Calculated properties

- tetragonal ReOCl<sub>4</sub> (I4), neutral missing Cl atom, supercell of 30 atoms: rVV10 total spin magnetic moment of the cell 6 Bohr magnetons, max. atomic spin moment m<sub>s</sub> 0.622 Bohr magnetons
- tetragonal V-Cr-Fe compound V<sub>4</sub>CrFe<sub>3</sub> (P4/mmm), neutral missing Fe atom (8-fold site), supercell of 32 atoms: GGA-PBEsol (remark: doubtful) total spin magnetic moment of the cell 2.203 Bohr magnetons
- rocksalt CdSe, Ru substitutional on Cd, 3.7% Ru doping: HSE total spin magnetic moment of the cell 0.000 Bohr magnetons, max. atomic spin moment m<sub>s</sub> 0.000 Bohr magnetons
- MgNiO3 (R-3), neutral O vacancy, 40-atom cell: EV93 total spin magnetic moment of the cell 1.991 Bohr magnetons, max. atomic spin moment m<sub>s</sub> 0.666 Bohr magnetons
- tetragonal Fe-Pt-Al compound Fe<sub>3</sub>PtAl<sub>4</sub> (P4/mmm), neutral missing Fe atom (site 1 of 3), supercell of 32 atoms: v2-sregTM (remark: doubtful) total spin magnetic moment of the cell 4.415 Bohr magnetons
- ScSnF5 (C2/c), neutral Sc interstitial, 28-atom cell: LDA total spin magnetic moment of the cell 1 Bohr magnetons, max. atomic spin moment m<sub>s</sub> 0.203 Bohr magnetons
- trigonal magnesium actinium rhenium oxide (MgAcReO<sub>6</sub>) (P312), neutral Re self-interstitial, supercell of 27 atoms: r²SCAN total spin magnetic moment of the cell 1 Bohr magnetons, max. atomic spin moment m<sub>s</sub> 1.213 Bohr magnetons
- rhombohedral sodium lanthanum tantalum oxide (NaLa<sub>2</sub>TaO<sub>6</sub>) (R3), neutral Na-on-La antisite defect (site 1 of 2), supercell of 30 atoms: vdW-DF-cx total spin magnetic moment of the cell 2 Bohr magnetons